First-principles data

Formula & Symmetry & Case & Theory & Remark & Result \\
\hline
TaN & P-62m & Rh on Ta's site, the lowest of the inequivalent sites & RPBE on r²SCAN geometries & not checked against measurements; may not be converged with the cell's size & Rh impurity formation energy, referenced to bulk Rh and bulk Ta 3.11 eV \\
(110) face of bare molybdenum & - & ordered monolayer of the carboxylic acid C7H5F9O2 (R-COOH → RCOO* + ½ H2, R = 1H,1H,2H,2H-perfluorohexyl), packing density 2.38 molecules/nm², 1 per supercell & rev-vdW-DF2 & not checked against measurements; a carboxylate has bent over, and binds through its carbon too & reaction energy per molecule relative to the uncoated surface and gas-phase molecules (negative = favorable) -2.78 eV; areal reaction energy ΔE/A (uncoated surface and gas as reference, ΔE < 0 favorable) -6.6 eV/nm² \\